Computed values

1. bismuth magnesium tantalum oxide (BiMg2TaO6) in R3, (02-21) facet: r²SCAN (remark: perhaps lowered by a distortion) surface formation energy 1.00 J/m^2
2. chromium tantalum molybdenum oxide (CrTa16Mo7O48) in P-1: r2SCAN+U rigidity modulus 64 GPa, elastic modulus 164 GPa
3. NaCd2ScHf2S8 in P2221, (100) facet: r2SCAN+rVV10 (remark: may be polar) surface formation energy 0.67 J/m^2
4. Zn4PSeSBr in I-4, (102) facet: r²SCAN surface formation energy 0.49 J/m^2
5. Y2HfTe4S in Pnma: r2SCAN+rVV10 mean atomic volume 26.9 Å^3/atom
6. hafnium nitride (Hf7N) in P63/mmc, (11-20) facet: r²SCAN electron work function 3.19 eV
7. silver zinc gallium telluride (AgZn2GaTe4) in I-42m: r2SCAN+rVV10 mean atomic volume 29.1 Å^3/atom
8. As2Se2S in C2/m, (001) facet: r2SCAN+rVV10 surface formation energy 0.26 J/m^2
9. iron nickel phosphide (FeNiP6) in C2/m, (100) facet, treated as non-magnetic: r²SCAN surface formation energy 1.33 J/m^2
10. Ba8Sr8Ca7GdMo8O47N in P1: HSE06 computed VBM–CBM gap 3.06 eV
11. Y2ThSiON4 in Fmm2, (011) facet: r²SCAN (remark: may be polar) surface formation energy 1.74 J/m^2
12. yttrium iron silicide (YFe3Si2) in P6/mmm, (21-32) facet: r²SCAN surface formation energy 2.04 J/m^2
13. potassium silver vanadium oxide (KAg2VO4) in C2/c: r2SCAN+rVV10, without spin-orbit coupling, averaged at 300 K, over all directions average hole effective mass 1.63 m0
14. Zn2Ga2SbAsTe2 in Pm: r2SCAN+rVV10 total magnetic moment per atom 0.00 μB per atom
15. NaTi2Ta4Bi2 intermetallic in I4/mmm: r²SCAN mean atomic volume 20.7 Å^3/atom
16. VCr2 in I4/mmm, (114) surface: r²SCAN surface formation energy 2.84 J/m^2